First-principles data

| Formula | Symmetry | System | Functional | Result |
|---|---|---|---|---|
| trigonal Ag₂ZnSiO₄ | #164 | - | PBE+D3(BJ) | density of states within about 0.2 eV of the Fermi level 0.473 states/eV per atom |
| rhombohedral Ti₂SiN | #166 | +1.5% biaxial strain in the (11-20) plane | GGA-PBE | density of states within about 0.2 eV of the Fermi level 0.664 states/eV per atom; mean Fermi velocity 3.953 10⁵ m/s; energy relative to the unstrained cell 4.883 meV/atom; mean in-plane stress, positive in tension 4.170 GPa |